DFT results

When S vacancy in Ba2AsS3I (Pnma) is calculated with the study of a defect in DD-RSH-CAM (with r2SCAN+rVV10's lattice and size correction), the depth of the deepest CTL from the closest band edge (DD-RSH-CAM functional) is 1.98 eV and the DD-RSH-CAM donor ionisation energy E_CBM − E_D of the anion vacancy is 2.15 eV.
When Inᵢ in ε-InSe is calculated with the study of a defect in DD-RSH-CAM (with r2SCAN+rVV10's lattice and size correction), the depth of the deepest CTL from the closest band edge (DD-RSH-CAM functional) is 0.16 eV.
When Li_In in zinc-blende InP is calculated with the study of a defect in DD-RSH-CAM (with r2SCAN+rVV10's lattice and size correction), the depth of the deepest CTL from the closest band edge (DD-RSH-CAM functional) is 0.59 eV.
When Sn_Ag in monoclinic Ag₂HgGeTe₂Se₂ (C2, No. 5) is calculated with the study of a defect in DD-RSH-CAM (with r2SCAN+rVV10's lattice and size correction), the depth of the deepest CTL from the closest band edge (DD-RSH-CAM functional) is 0.19 eV.
When interstitial Al in wurtzite GaN (P63mc) is calculated with the study of a defect in DD-RSH-CAM (with r2SCAN's lattice and size correction), the depth of the deepest CTL from the closest band edge (DD-RSH-CAM functional) is 0.51 eV.
When Mnᵢ in triclinic ordered GeSe₀.₈₇₅S₀.₁₂₅ (P1̄, No. 2) is calculated with the study of a defect in DD-RSH-CAM (with r2SCAN+rVV10's lattice and size correction), the depth of the deepest CTL from the closest band edge (DD-RSH-CAM functional) is 0.20 eV.
We ran the study of a defect in DD-RSH-CAM (in r2SCAN+rVV10's lattice) on V_Te in rock-salt BaTe and found that its depth of the deepest CTL from the closest band edge (DD-RSH-CAM functional) is 1.16 eV and its DD-RSH-CAM donor ionisation energy E_CBM − E_D of the anion vacancy is 0.18 eV.
We ran a hydrogen-like model (on r2SCAN's band mass) on interstitial H in BaIn2O4 (P21/c) (remark: a hydrogen-like estimate) and found that its depth of the deepest CTL from the closest band edge (DD-RSH-CAM functional) is 0.01 eV and its depth of the hydrogen interstitial donor level below the conduction band edge, from DD-RSH-CAM is 0.01 eV.
When interstitial Al in MgAl2O4 spinel (Fd-3m) is calculated with the study of a defect in DD-RSH-CAM (on r2SCAN's structures), the depth of the deepest CTL from the closest band edge (DD-RSH-CAM functional) is 2.67 eV.
We ran the study of a defect in DD-RSH-CAM (with r2SCAN's lattice and size correction) on Feᵢ in monoclinic ordered Mg₀.₇₅Zn₀.₂₅O (Cm, No. 8) and found that its depth of the deepest CTL from the closest band edge (DD-RSH-CAM functional) is 2.52 eV.
When V_Cl in cubic Cs₂ZrCl₆ (Fm3̄m, No. 225) is calculated with the study of a defect in DD-RSH-CAM (with r2SCAN+rVV10's lattice and size correction), the depth of the deepest CTL from the closest band edge (DD-RSH-CAM functional) is 1.70 eV and the DD-RSH-CAM donor ionisation energy E_CBM − E_D of the anion vacancy is 1.70 eV.
When Cuᵢ in beta-Ga₂O₃ (C2/m, No. 12) is calculated with the study of a defect in DD-RSH-CAM (with r2SCAN's lattice and size correction), the depth of the deepest CTL from the closest band edge (DD-RSH-CAM functional) is 2.37 eV.